First-principles data

## Ba<sub>3</sub>In<sub>2</sub>O<sub>6</sub> (I4/mmm, tetragonal), (101) facet, film 4.1 angstroms in thickness
PBE results
electron affinity: 2.81 eV

## 2H-WTe<sub>2</sub>, two-dimensional crystal, 1-layer
rSCAN results
computed smallest direct gap: 1.225 eV

## FePtPd<sub>2</sub>Ni<sub>2</sub> (C2, monoclinic), (100) facet, film 8.7 angstroms in thickness
PBEsol results
surface energy: 1.83 J/m²

## SnSi<sub>3</sub>Ge<sub>4</sub> (R3m, rhombohedral)
PBEsol results
remark: doubtful
density of states within about 0.4 eV of the Fermi level: 0.087 states/eV per atom